We ran r2SCAN on HSE06 geometries on Al on Si's site next to interstitial O in diamond cubic Si [Fd-3m] (charge 0, spin 1/2, about Cs symmetry, nucleus: Si with 4 Si at 2.35 to 2.36 Å, 5.74 Å from the atom with the most spin) (remark: this charge is never the stable one; probably depends on the cell's size; sensitive to the k-mesh; the isotropic part lacks core polarization) and found that its isotropic part of the ²⁹Si hyperfine tensor is -8.30 MHz and its anisotropic HF interaction constant b for ²⁹Si (defined by A∥ = a + 2b) is -1.93 MHz.